PBEsol gives the (112̄0) face of TaNbCN (space group No. 156) (6.0 Å thick layer) a workfunction of 4.16 eV.
PBEsol gives the (101̄0) face of CV₂ (space group No. 164) (9.9 Å thick layer) a calculated VBM–CBM gap of 0.00 eV. Measurements on bulk VC0.5 (alloy, orthorhombic, Pbcn) find a band gap of 0 eV (a metal, no gap).
PBE predicts that a substitutional Ge dopant (site 1 of 2) in dhcp Al (space group No. 194) (+2% (0001) epitaxial strain, dopant fraction 1/36) (remark: doubtful: it includes the strain energy of another functional's geometry) has a substitution energy of 0.47 eV.
rev-vdW-DF2 predicts that the (001) face of γ-CuTi-type ZrAg (13.1 Å thick layer) has a workfunction of 4.21 eV.
PBEsol predicts that the neutral Hg vacancy in HgZnO₂ (space group No. 160) (pure-element reservoirs, 28-atom supercell) has a defect formation energy of 2.72 eV.
PET-OMat-S+D3(BJ) (machine-learned potential) predicts that a neutral Te interstitial in Sb2SeTe2 (space group R3m) (35-atom cell, from the pure elements) has a defect formation energy of 1.94 eV.
PBE predicts that Si at the Ga position in a sheet of InGaSe₂ (1/9 substitution) (remark: doubtful) has a net μ_spin per cell of 0.174 μB and a maximum local spin moment of 0.022 μB.
PBE gives Mg substituting for In in CoCuInSb (space group Pmn21) (1 in 8) a D(E) averaged from about 0.4 eV below to about 0.4 eV above E_F of 0.617 states/eV per atom.
PET-MAD-S 1.6 (machine-learned potential) gives the (001) face of CaC2-type BaO₂ (3.5 Å thick layer) a surface energy per unit area of 0.39 J/m².
PBE gives a neutral In-on-Ga antisite in InGaN2 (space group P-4m2) (32-atom cell, from the pure elements) a defect formation energy of 1.06 eV.
PBEsol gives the (112̄0) face of TaNbC (space group No. 156) (9.3 Å thick layer) a mean nearest-neighbour (NN) spacing of 2.122 Å, a z_max − z_min of the slab's atomic positions of 7.612 Å and a minimum interatomic distance of 2.082 Å.
vdW-DF-cx gives Ba₃SrBi₂ (space group No. 71) (remark: doubtful: it includes the strain energy of another functional's geometry) an E_f of -0.82 eV/atom.